DFT results

Compound  Space group  Case  Method  Remark  Electron work function [eV]  expt.
(11-20)-oriented HfPd4Al3 surface  R-3m  8.8 Å film  DFT (PBEsol)  -  4.5  -
(001)-oriented TiPt surface  Pnma  10.9 Å film  TM  -  4.1  -
(10-10)-oriented Y3Pd2Sn3 surface  P-62m  19.6 Å film  DFT (r2SCAN)  -  3.6  -
(001)-oriented Y2InN surface  Cmcm  9.6 Å film  HSEsol  -  3.0  -
(100)-oriented PbSn4SeTe4 surface  I4/mmm  6.6 Å film  rev-vdW-DF2  -  4.4  -
(110)-oriented Sc4O surface  Cmce  11.2 Å film  hybrid DFT (HSE06)  -  2.8  -
(11-20)-oriented V3CoNi2Si3 surface  P3m1  3.7 Å film  DFT (r2SCAN)  doubtful  4.4  -
(100)-oriented BaAu2BiSb surface  P4/nmm  9.9 Å film  r2SCAN+rVV10  -  3.8  -
(001)-oriented IrSb2 surface  P2_1/c  9.1 Å film  rMS-RPBEl  -  4.5  -
CaPdAgSi2  -  (100) film, about 10 Å thick, with Cd for the outermost Ag  DFT (PBEsol)  -  4.3  -
(110)-oriented YRuRhSn surface  F-43m  4.6 Å film  DFT (PBEsol)  -  3.7  -
(100)-oriented Hf2ZrC3 surface  I4/mmm  9.8 Å film  r2SCAN+SOC  -  3.3  -
NbW8  -  film with its surfaces parallel to the (100) planes, about 10 Å thick  vdW-DF-C09  -  3.8  -
(100)-oriented La2AgGa2 surface  P4/mbm  10.6 Å film  DFT (PBEsol)  -  3.1  -
CaSc4Pd5  -  film with its surfaces parallel to the (110) planes, about 9 Å thick (on the ordered crystal's own axes), with Ba for the outermost Ca  hybrid DFT (HSE06)  -  3.0  -
(110)-oriented HfZr2NbN4 surface  P4/mmm  4.5 Å film  hybrid DFT (HSE06)  -  2.7  -
(110)-oriented CaYAuSn surface  F-43m  12.9 Å film  DFT (r2SCAN)  -  3.4  -
BaCuSn  C2/m  (110) surface, 8.3 Å film  DFT (LDA)  -  3.8  -
V2ZnN  R-3m  (11-20) surface, 4.3 Å film  DFT (PBEsol)  -  3.9  -
C40 NbSi2  P6222  (0001) surface, 8.8 Å film  DFT (r2SCAN)  -  4.0  NbSi2 (P6222): work function 4.34 eV
(11-20)-oriented NiAgAl3 surface  R3m  8.5 Å film  hybrid DFT (HSE06)  -  4.1  -
(010)-oriented Ir2MnTe6 surface  C2/m  4.0 Å film  DFT (r2SCAN)  -  4.7  -
MoNiCu2  P4mm  (110) surface, 7.3 Å film  DFT (PBEsol)  -  4.5  -
(110)-oriented Ta2Co2AlSb surface  I-42d  6.1 Å film  optPBE-vdW  -  4.5  -